First-principles data

ZrPb<sub>4</sub>Ge<sub>5</sub> (I-4, tetragonal) | PET-OMat-S (machine-learned potential) | formation energy 0.30 eV per atom
Hf<sub>2</sub>ZrTiO<sub>8</sub> (P-42m, tetragonal), ε<sub>biax</sub> = +2.4% in the (001) plane | DFT (r2SCAN) | lattice constant a 5.160 Å | lattice constant c 4.980 Å | density 7.816 g/cm³ | mean distance to the nearest neighbour 2.000 Å | shortest distance from Zr to its first shell of neighbours 2.081 Å | longest distance from Zr to its first shell of neighbours 2.408 Å